Simulation summary

BaGdAgTe3 [Cmcm] by r²SCAN+rVV10 (remark: the magnetic order is undecided) -> net moment 0.00 μB per atom
barium vanadium oxide Ba$_{5}$V$_{5}$O$_{14}$ [P$\bar{3}$m1, trigonal], (11$\bar{2}$0) slab by DFT-r2SCAN (remark: on (11−20), next to V) -> barrier to splitting adsorbed H2 in r2SCAN 0.39 eV, barrier to splitting gaseous H2 in r2SCAN 0.135 eV, transition-state energy for splitting H2 in r2SCAN 0.14 eV
ZnAlBS$_{4}$ [I$\bar{4}$, tetragonal] by DFT-r2SCAN -> volume 18.7 Å³ per atom
rubidium silver niobium telluride Rb$_{2}$AgNbTe$_{4}$ [Fddd, orthorhombic] by r²SCAN+rVV10 -> density 4.88 g/cm³, energy above competing phases -12 meV/atom, cohesive energy 3.45 eV/atom
L11 silver antimony telluride by DFT-PBEsol -> density 7.47 g/cm³, energy above competing phases 7 meV/atom, states at Fermi level 0.30 per eV per atom [measured: AgSbTe2 (Fm-3m): density = 7.12 g/cm³ (composition possibly Ag19Sb29Te52)]
PbMg8Hg16Cd7S32 [I-42m] by HSEsol -> theoretical band gap 1.19 eV
nickel tin oxide Ni$_{7}$SnO$_{16}$ [P$\bar{3}$m1, trigonal] by r²SCAN+U+rVV10 -> shear modulus 52 GPa, Young's modulus 129 GPa
bismuth tantalum rhenium oxide Bi$_{12}$Ta$_{3}$ReO$_{28}$ [P1, triclinic] by DFT-HSE06 -> theoretical band gap 1.85 eV
MnGa4 [Im-3m] by DFT-r2SCAN -> shear modulus 68 GPa, Young's modulus 162 GPa
manganese silicide Mn$_{5}$Si$_{2}$ [P4$_{1}$2$_{1}$2, tetragonal] by DFT-r2SCAN -> energy of formation -0.24 eV per atom
actinium rhodium oxide Ac$_{5}$Rh$_{2}$O$_{12}$ [C2/m, monoclinic] by DFT-r2SCAN -> theoretical band gap 0.00 eV
calcium tantalum oxide Ca$_{4}$Ta$_{2}$O$_{9}$ [P$\bar{3}$c1, trigonal] by DD-RSH-CAM with spin-orbit coupling -> theoretical band gap 7.93 eV
yttrium zirconium sulfide YZr$_{2}$S$_{3}$ [Immm, orthorhombic] by DFT-r2SCAN -> energy of formation -1.79 eV per atom
strontium beryllium oxide Sr$_{2}$BeO$_{3}$ [C2/c, monoclinic] by DFT-HSE06 -> theoretical band gap 5.20 eV
(120)-oriented orthorhombic zinc germanium nitride surface by DFT-r2SCAN -> surface energy 1.85 J/m²
Pd-Ga compound PdGa$_{6}$ [Cmcm, orthorhombic], (110) slab by RPBE (remark: relaxed again to an a axis 12% longer than its try's) -> adsorption energy of H by RPBE 0.33 eV
Mn3O4 [I41/amd], (001) surface by DFT-r2SCAN (remark: may be polar) -> surface energy 1.06 J/m²
BiSbTe$_{3}$ [P2/m, monoclinic], W-for-Bi substitution by the study of a defect in HSE06 (with r²SCAN+rVV10's lattice and size correction) -> defect's donor level by HSE06, below the conduction-band bottom 0.59 eV, defect's deepest level by HSE06, from the nearer band edge 0.06 eV
LiHgAsO$_{4}$ [Cmcm, orthorhombic], neutral O vacancy by r²SCAN with the RPA's correction -> energy of a vacancy of O with the RPA's correction 2.72 eV
Cu$_{24}$PtTi$_{3}$Mo$_{4}$Se$_{32}$ [Cm, monoclinic] by DFT-r2SCAN -> bulk modulus 34 GPa
calcium iridium boride CaIrB [Pnma, orthorhombic] by DFT-r2SCAN -> density 7.19 g/cm³, energy above competing phases 145 meV/atom, cohesive energy 5.64 eV/atom, states at Fermi level 0.44 per eV per atom
palladium selenide Pd$_{5}$Se$_{4}$ [P2$_{1}$/c, monoclinic], (001) slab by RPBE -> work function 5.06 eV
Y4Sb3Se [Cmmm] by DFT-r2SCAN -> net moment 0.00 μB per atom
Ta2VB4 [Immm], (015) surface by DFT-r2SCAN -> work function 4.76 eV